## SnGeTe2 (space group R3m)
r2SCAN meta-GGA results
formation energy: -0.16 eV/atom